## ferroelectric orthorhombic HfO<sub>2</sub>, hafnium–oxygen divacancy, charge -3, spin 1/2, on the O site with 3 Hf at a mean 2.10 Å, about C1 symmetry, nucleus: O with 4 Hf at 2.12 to 2.24 Å, 2.24 Å from the atom with the most spin
r2SCAN on HSE06 geometries results
remark: the electron may be partly the host's own; in a test radical the isotropic part was over 25% off the all-electron value
¹⁷O isotropic hyperfine coupling constant: -16.4 MHz
axial component of the ¹⁷O hyperfine tensor, (A∥ − A<sub>iso</sub>)/2: -1.45 MHz

## quartz (SiO<sub>2</sub>) (P3<sub>2</sub>21), Ag interstitial, charge +2, spin 1/2, about C2 symmetry, nucleus: O with 2 Si at 1.63 to 1.66 Å and 1 Ag at 2.50 Å, 2.5 Å from the atom with the most spin, mean of 2 alike
PBEsol on HSE06 geometries results
¹⁷O isotropic hyperfine coupling constant: -13.8 MHz
axial component of the ¹⁷O hyperfine tensor, (A∥ − A<sub>iso</sub>)/2: -5.55 MHz
¹⁷O quadrupole coupling constant: -4.66 MHz
net spin within the atom's Voronoi cell: 0.032 electrons

## α-Al<sub>2</sub>O<sub>3</sub> (R-3c), defect pair of a F dopant on an O site and a H interstitial, charge +1, spin 1/2, about C1 symmetry, nucleus: O with 4 Al at 1.87 to 1.97 Å and 1 H at 2.06 Å, 2.06 Å from the atom with the most spin
PBEsol on HSE06 geometries results
remark: this charge is never the stable one
¹⁷O isotropic hyperfine coupling constant: -33.5 MHz
axial component of the ¹⁷O hyperfine tensor, (A∥ − A<sub>iso</sub>)/2: -8.86 MHz
¹⁷O quadrupole coupling constant: 2.03 MHz
net spin within the atom's Voronoi cell: 0.051 electrons